{"formula": "Mo(CH2CHCH2)3(CH2CHCH)* on O-precovered Mo(110), 9.1 O nm⁻²", "case": "slab area 1.75 × 10⁻¹⁴ cm² per cell", "xc": "rev-vdW-DF2", "remark": "this method missed its lab check on clean surfaces", "energy of formation from Mo(s), CH4(g) and H2(g) [eV]": 10.57, "adsorption energy penalty vs. the clean surface (positive = weaker binding) [eV]": 3.27}
{"formula": "the reaction Al(CH3CH(CH2)CH3)(MeCp)* → Al(CH3CH(CH2)CH3)* + (MeCp)* on Al-terminated D023-ZrAl3(110)", "xc": "RPBE//rev-vdW-DF2", "remark": "this method puts whole depositions too far uphill", "reaction energy relative to isolated adsorbed species, without coadsorbate interactions [eV]": -0.43}
{"formula": "4H-SiC(0001) with one H per top Si atom, after an uptake of 12.2 H nm⁻²", "case": "reaction H(g) → H(surface), periodic surface cell, 0.98 nm² in area", "xc": "RPBE//r2SCAN+rVV10", "remark": "r2SCAN+rVV10 missed its lab check on metals; a rebuilt layer, which a real surface needn't reach; on the hexagonally stacked one of this polytype's two terraces", "mean ΔE_rxn from zero up to this coverage [eV]": -2.13}
{"formula": "hydroxylated α-Al2O3(0001) surface with 15.3 bridging OH groups per nm²", "case": "surface O atom (bonded to 2 Al, and to B of the adsorbate; 0.1 Å below the adsorbate-free surface's top heavy atom; one of 3 alike) beside the adsorbed product of the step O-H* + (O)2BCl* → (O)3B* + HCl (earlier: BCl3 binds at O-H and loses Cl as HCl, then the grafted group loses Cl as HCl to another O-H), adsorbed at an areal density of 0.73/nm²", "xc": "HSE06 ΔSCF on r2SCAN+rVV10 geometries", "remark": "its lab check passed, but had no case like this; the product may have lower forms", "O 1s binding energy (referenced to the vacuum level of the adsorbate-free surface, calibrated to one measured line) [eV]": 535.13, "oxygen 1s core-electron binding energy shift (ΔCEBE) from the same level in the substrate [eV]": 0.97}
{"formula": "free-standing (111) slab of nonpolar orthorhombic (Pbcn) Hf0.5Zr0.5O2 with 5 cation layers", "case": "4.9 × 5.7 × 5.2 Å cell setting, Hf/Zr ordered in alternate layers, substitutional NH on 2 O site(s) per 48 Å² of each surface", "xc": "one-shot HSE06 on r2SCAN+rVV10 orbitals and geometries", "remark": "this method missed its lab check; it may have no barrier to the lower form; sensitive to the arrangement of H; only metastable; the k-mesh can miss a band edge", "bulk-referenced ionization potential on the side with the higher vacuum level [eV]": 7.88, "bulk-referenced ionization potential on the side with the lower vacuum level [eV]": 7.75}
{"formula": "clean Ru(0001)", "case": "band of the skeletal bend at C bonded to O, two Ru and W (mixed with the skeletal bend at Ru bonded to C, O and 9 Ru; the 3rd highest in wavenumber of 3 such; one mode per cell) at the reacting site after the step W(CO)6 → W(CO)5* + CO*, computational cell 1.0 nm² in area", "xc": "PBEsol", "remark": "such values missed their lab check in r2SCAN+rVV10; the product may have lower forms", "harmonic vibrational wavenumber ν̃ [cm⁻¹]": 381}
{"formula": "elementary step Pt(CH2CHCH2)2* + O* → Pt(CH2CHCH2)(CH2CHCH)* + OH* on Pt(111)", "xc": "RPBE//rev-vdW-DF2", "remark": "this method puts whole depositions too far uphill", "reaction energy relative to isolated adsorbed species, without coadsorbate interactions [eV]": 0.00}
{"formula": "acetic acid adsorbed on bare anatase TiO2(001)", "case": "coverage 0.78 per nm², intact", "xc": "ωB97M-V//r2SCAN+rVV10", "remark": "the real surface's reconstruction is left out; the surface is metastable, as it has a lower form; at best metastable, as a reacted form is lower in r2SCAN+rVV10; a bond of the surface opens", "electronic adsorption energy ΔE_ads, exothermic negative [eV]": -2.08}
{"formula": "w-AlN", "case": "Cr_Al, charge -1, spin 2, about C3v symmetry, nucleus: Cr with 4 N at 2.03 to 2.07 Å, part of the defect and with the most spin", "xc": "r2SCAN on HSE06 geometries", "net unpaired spin inside the atomic Voronoi polyhedron [electrons]": 3.515}
{"formula": "reaction Mo(N(CH3)2)4(g) + 2 SiH4(g) → MoSi2(s) + 4 HN(CH3)2(g) + 2 H2(g)", "xc": "ωB97M(2) with measured sublimation enthalpies and rev-vdW-DF2's formation energy of the solid", "remark": "the same calculation in ωB97M-V missed its lab check", "enthalpy of reaction at 298 K [eV]": -3.76}
{"formula": "added Y atom in a-HfO2", "case": "in charge state +3, EF = (E_VBM + E_CBM)/2, averaged over the most favourable site per cell", "xc": "r2SCAN+rVV10 on r2SCAN geometries", "remark": "not checked against measurements; a learned potential made the glass; the glass settled further in some cells", "formation energy in the Y-rich limit (bulk Y reference) [eV]": -5.36, "solution energy relative to a free Y atom [eV]": -9.69}
{"formula": "hydroxylated hexagonal (wurtzite) ZnO(10-10) with terminal OH at 3.0, bridging OH at 3.0 and H2O at 3.0 per nm²", "case": "surface O atom (bonded to H and Zn, and to Al of the adsorbate; donating an H bond to O; 0.1 Å above the adsorbate-free surface's top heavy atom) beside the adsorbed product of the step O-H* + AlCl3 → O-AlCl2* + HCl, adsorbed at an areal density of 0.75/nm²", "xc": "r2SCAN+rVV10", "remark": "the product may have lower forms", "O–H bond length [Å]": 1.01, "O–Zn bond length [Å]": 1.99, "interatomic distance of the O-Al bond (substrate to adsorbate) [Å]": 1.76, "d(H···O) of the donated H-bond [Å]": 1.61}